Within optB88-vdW, KCuH$_2$ in C2/m, No. 12 (+1% uniaxial deformation along [001]) is found to have a calculated E$_{gap}$ of 1.34 eV.
Within DFT-HSE06, Ta$_2$Fe$_3$Ni in R$\bar{3}$m, No. 166 is found to have a calculated E$_{gap}$ of 0.00 eV.
Within DFT-HSE06, magnesium orthotitanate (Mg$_2$TiO$_4$) in C2/m, No. 12 is found to have a calculated E$_{gap}$ of 4.33 eV.
Within revM11, YSc$_2$AlN$_4$ in R$\bar{3}$m, No. 166 (at 3 GPa) is found to have a calculated E$_{gap}$ of 6.75 eV.
Within SCAN, Y3PdAg2 in P4/mmm is found to have a calculated E$_{gap}$ of 0.00 eV.
FeAsTe in P21/c (-3% uniaxial strain along [010], other dimensions held) was studied in DFT-HSE06, where its calculated E$_{gap}$ equals 1.66 eV.
Within HLE17, MgCd3SeSTe2 in Pm is found to have a calculated E$_{gap}$ of 1.59 eV.
Ru$_2$AuAl$_3$ in P4/mmm, No. 123 was studied in DFT-HSE06, where its calculated E$_{gap}$ equals 0.00 eV.
CuZn2Ga in P4/mmm was studied in HISS, where its calculated E$_{gap}$ equals 0.00 eV.
Ru$_5$Ni in P4/mmm, No. 123 was studied in DFT-HSE06, where its calculated E$_{gap}$ equals 0.00 eV.
NaZnIrH6 in F-43m was studied in RS-DDH, where its calculated E$_{gap}$ equals 4.71 eV.
La4Sc in R-3m (at 1.5 GPa) was studied in r2SCAN+SOC, where its calculated E$_{gap}$ equals 0.00 eV.
Within DFT-HSE06, SrAuGa$_2$Sn in Imm2, No. 44 is found to have a calculated E$_{gap}$ of 0.00 eV.
Within DFT-HSE06, ScNi$_4$Cu in F$\bar{4}$3m, No. 216 (at 2 GPa) is found to have a calculated E$_{gap}$ of 0.00 eV.
AlSiS in R$\bar{3}$m, No. 166 was studied in TM, where its calculated E$_{gap}$ equals 0.85 eV.
Rb2LiSb in F-43m was studied in DFT-HSE06, where its calculated E$_{gap}$ equals 1.45 eV.